Computed values

We ran r²SCAN on a neutral bromine vacancy in a sheet of BiSeBr (bismuth selenobromide) (36-atom cell) (remark: doubtful: differences from other cells or methods may come from unequal k-meshes, smearings or other settings) and found that its maximum local spin moment is 0.102 μB. We ran PBEsol on the niobium platinum silicide NbPtSi2 (P4/nmm) and found that its density of states within about 0.4 eV of the Fermi energy is 0.453 states/eV per atom. We ran r²SCAN on the (100) surface of FeRh2Co (I-4m2) (3.6 Å film) (remark: doubtful: it includes the strain energy of another functional's geometry) and found that its surface energy γ is 2.19 J/m². When a neutral Ga vacancy (site 3 of 3) in Ga3Al3P4As2 (Cm) (36-atom cell) is calculated with r²SCAN (remark: doubtful: the moment doesn't fit the electron count, so bands are partly filled on this k-mesh), the net spin magnetization integrated over the cell is 1.222 μB and the maximum local spin moment is 0.361 μB. We ran HSE12s on LuTlPo2 (R-3m) and found that its theoretical bandgap is 0.82 eV. We ran HSE06 on a (110) slab of Heusler TaCo2Al (8.3 Å film) (remark: doubtful) and found that its E_vac − E_F is 4.78 eV. When a (100) slab of intermetallic YRhAu2 (I4/mmm) (6.0 Å film) is calculated with HSE06, the E_vac − E_F is 4.13 eV. We ran HSE06 on a neutral germanium vacancy (site 2 of 2) in Ti2Pt2GeSi (R3m) (48-atom cell) and found that its theoretical largest gap near E_F is 0.508 eV and its theoretical E_gap (HOMO-LUMO) is 0.000 eV. We ran PBEsol on a neutral boron antisite on the gallium site in molybdenum gallium boride Mo2GaB (P63/mmc) (32-atom cell) and found that its density of states within about 0.4 eV of the Fermi energy is 0.515 states/eV per atom. We ran PET-MAD-S 1.6 (machine-learned potential) on a (100) slab of titanium telluride Ti2Te (I4/mmm) (8.7 Å film) and found that its surface energy γ is 1.50 J/m². When ZrNiCuSi2 (I-4m2) is calculated with PBEsol, the density of states within about 0.2 eV of the Fermi energy is 0.276 states/eV per atom, the Voigt–Reuss–Hill shear modulus is 92.03 GPa, the modulus of elasticity (Hill average) is 234.8 GPa, the second-order elastic constant C11 is 267.0 GPa, the second-order elastic constant C12 is 112.0 GPa and the second-order elastic constant C13 is 131.1 GPa. When a neutral sulfur antisite on the molybdenum site (site 3 of 3) in a sheet of tantalum molybdenum sulfide Ta2Mo3S10 (30-atom cell) is calculated with HSE06 (remark: doubtful), the E_vac − E_F is 5.97 eV.